Calculations on holes in α-FeP4 in P2_1/c, no. 14 with r2SCAN + SOC (remark: The undoped crystal's own electrons and holes change the coefficient by 10 μV/K or more up to 10¹⁸ per cm³ at 900 K, and the second set's often at heavier doping and lower temperature too. Those values hang on the gap, and on giving electrons and holes the same relaxation time. r2SCAN usually makes a gap too narrow) yield a Seebeck coefficient at 300 K (doping 1e+18 per cm³) of 586 μV/K, a Seebeck coefficient at 300 K (doping 1e+19 per cm³) of 389 μV/K, a Seebeck coefficient at 300 K (doping 1e+20 per cm³) of 204 μV/K and a Seebeck coefficient at 300 K (doping 1e+21 per cm³) of 83 μV/K.
Calculations on holes in BaBi2F8 in C2/m, no. 12 with r2SCAN + SOC yield a Seebeck coefficient at 300 K (doping 1e+18 per cm³) of 622 μV/K, a Seebeck coefficient at 300 K (doping 1e+19 per cm³) of 424 μV/K, a Seebeck coefficient at 300 K (doping 1e+20 per cm³) of 233 μV/K and a Seebeck coefficient at 300 K (doping 1e+21 per cm³) of 73 μV/K.
With r2SCAN + SOC, we obtain for electron carriers in Ba2GeO2S2 in P2_1/m, no. 11 a Seebeck coefficient at 300 K (doping 1e+18 per cm³) of -446 μV/K, a Seebeck coefficient at 300 K (doping 1e+19 per cm³) of -253 μV/K, a Seebeck coefficient at 300 K (doping 1e+20 per cm³) of -93 μV/K and a Seebeck coefficient at 300 K (doping 1e+21 per cm³) of -34 μV/K.
Calculations on holes in Br6Na3Sm in R-3, no. 148 with DFT-HSE06 yield a Seebeck coefficient at 300 K (doping 1e+18 per cm³) of 740 μV/K, a Seebeck coefficient at 300 K (doping 1e+19 per cm³) of 542 μV/K, a Seebeck coefficient at 300 K (doping 1e+20 per cm³) of 344 μV/K and a Seebeck coefficient at 300 K (doping 1e+21 per cm³) of 151 μV/K.